| crystal | symmetry | theory | VB spin splitting [meV] | spin-splitting coefficient αVB [eV Å] | conduction-electron spin splitting [meV] | CB spin-splitting coefficient α [eV Å] |
|---|---|---|---|---|---|---|
| rubidium potassium copper antimonide (Rb₄KCuSb₂) | R-3m | r²SCAN+SOC | 0.00 | 0.00 | 0.00 | 0.00 |
| C₁₄H₁₀Br₂N₂ | P2₁/c | r²SCAN+SOC | 0.00 | 0.00 | 0.00 | 0.00 |
| K₂Mg₂Si₂O₇ | P-31m | r²SCAN+SOC | 0.00 | 0.00 | 0.00 | 0.00 |
| sodium zinc silicide (Na₆ZnSi₂) | C2/m | r²SCAN+SOC | 0.00 | 0.00 | 0.00 | 0.00 |